Calculated properties

Within DFT (r2SCAN), monoclinic Co1 Hf2 Sb1 (P2_1/m, no. 11) is found to have an average distance from Hf to its 2 nearest neighbors of 2.610 Å.